| compound | system | method | remark | Ea relative to separately adsorbed reactants [eV] |
|---|---|---|---|---|
| reaction Ru(PhEt)* + O* → Ru(cyclo[C(CH2CH2)CHCHCHCHCH])* + OH* on Ru(10-15) | PhEt: ethylbenzene | r²SCAN+rVV10//rev-vdW-DF2 | the same calculation in rev-vdW-DF2 missed its lab check | 1.93 |